- Ba3In2PaO9 [P-3m1]: r2SCAN meta-GGA nearest-neighbour In–O distance 2.13 angstrom, nearest-neighbour Pa–O distance 2.14 angstrom, nearest-neighbour Ba–O distance 2.88 angstrom
- HfNi12Zn3 [P4/mmm]: r2SCAN meta-GGA worst-axis ρ0λ 30.0 ×10⁻¹⁶ Ω m², charge-current spin polarization Pj 11 %
- Ba4Mn3HfO12 [R-3m]: r2SCAN+U ΔE to next VB (same spin) 0.02 eV
- RbMnCl2F [P4/mmm]: r2SCAN+U Vzz(Rb) 0.71 ×10²¹ V/m², asymmetry parameter of the electric field gradient at Rb 0.00, Rb quadrupolar coupling magnitude 2.30 MHz, Rb NQR frequency ν_NQR (highest line) 1.15 MHz, Vzz(Mn) -5.93 ×10²¹ V/m², asymmetry parameter of the electric field gradient at Mn 0.00
- Sm3Ga5O12 [Ia-3d]: r2SCAN meta-GGA (remark: 4f levels left out) E above hull 0.0 meV atom⁻¹, crystallographic density Dx 6.86 g/cm³ [experiment: density = 6.857 g/cm³ (garnet, cubic, 293 K, X-ray)]
- Cs5Rb3Cl8 [R-3m]: r2SCAN+rVV10 shifted to the HSE06 gap static index of refraction (electronic only) 1.57, electronic part of the relative permittivity (εel) 2.45, real refractive index (589 nm) 1.58, long-wavelength birefringence 0.001, optical anisotropy Δn (589 nm) 0.001, Abbe value 49
- K2EuNb6F18 [R-3]: r2SCAN meta-GGA mean Bader effective charge QB of K 0.93 e, mean Bader effective charge QB of Eu 1.84 e, mean Bader effective charge QB of Nb 1.65 e, mean Bader effective charge QB of F -0.76 e
- SrAgSbS3 [P21/m]: r2SCAN meta-GGA Vzz(Sb) -12.1 ×10²¹ V/m², asymmetry parameter of the electric field gradient at Sb 0.03, Sb quadrupolar coupling magnitude 158 MHz, Sb NQR frequency ν_NQR (highest line) 47.5 MHz
- Ba2Pd3AgSb4 [P-4m2]: r2SCAN+rVV10 Fermi-level density of states g(EF) in the presence of SOC 0.43 per eV per atom
- Na3Pu3VS8 [R-3m]: r2SCAN meta-GGA occupied S 3p band centre relative to EF -3.01 eV
- NbCoNiZn [F-43m]: r2SCAN + SOC orbital magnetic moment of niobium with spins along the a axis 0.003 Bohr magnetons, orbital magnetic moment of cobalt with spins along the a axis 0.045 Bohr magnetons, orbital magnetic moment of nickel with spins along the a axis 0.029 Bohr magnetons
- K3Ag2O4 [Cmcm]: r2SCAN meta-GGA ⟨V_Bader⟩(K) 20.3 Å³, ⟨V_Bader⟩(Ag) 20.3 Å³, ⟨V_Bader⟩(O) 16.2 Å³
- Ni8CuB2 [C2/m]: r2SCAN meta-GGA nearest-neighbour Ni–B distance 2.03 angstrom, nearest-neighbour Ni–Cu distance 2.33 angstrom
- Ca2RhTiO6 [P21/c]: r2SCAN meta-GGA magnetization M 0.10 μ_B/atom
- CaFe2In3 [Cmcm]: r2SCAN meta-GGA iron 3d occupation number per atom 6.7, occupied Fe 3d band centre relative to EF -2.56 eV, indium 5s occupation number per atom 1.2, occupied In 5s band centre relative to EF -6.02 eV, indium 5p occupation number per atom 2.6, occupied In 5p band centre relative to EF -2.97 eV
- Co3Ga [Pmmn]: HSE06 hybrid DFT calculated energy gap 0.00 eV
- Na2Tl7 [P-31m]: r2SCAN meta-GGA interband ε2 at 0.5 eV 110, interband ε2 at 0.75 eV 89, interband ε2 at 1 eV 60, interband ε2 at 1.25 eV 35, interband ε2 at 1.5 eV 27, interband ε2 at 2 eV 15
- Mn2SiF8 [C2/m]: r2SCAN+U mean Bader effective charge QB of Mn 1.70 e, mean Bader effective charge QB of Si 3.42 e, mean Bader effective charge QB of F -0.85 e
- Y2MgNi9 [R3m]: r2SCAN meta-GGA formation enthalpy -0.31 eV/atom
- Y3ScTe6 [R-3]: r2SCAN+rVV10 ⟨V_Bader⟩(Y) 17.3 Å³, ⟨V_Bader⟩(Sc) 11.7 Å³, ⟨V_Bader⟩(Te) 47.0 Å³
- PtZn8Ga2 [C2/m]: r2SCAN meta-GGA formation enthalpy -0.10 eV/atom
- K4P2O6·4H2O [Cc]: r2SCAN shifted to the HSE06 gap static index of refraction (electronic only) 1.53, electronic part of the relative permittivity (εel) 2.36, real refractive index (589 nm) 1.55, long-wavelength birefringence 0.008, optical anisotropy Δn (589 nm) 0.008, Abbe value 64
- In7AlSb8 [F-43m]: HSE06 hybrid DFT calculated band-gap energy (incl. SOC) 0.34 eV
- EuIn2 [P63/mmc]: r2SCAN meta-GGA reflectance at 450 nm 57 %, reflectance at 550 nm 65 %, reflectance at 633 nm 65 %, reflectance at 650 nm 64 %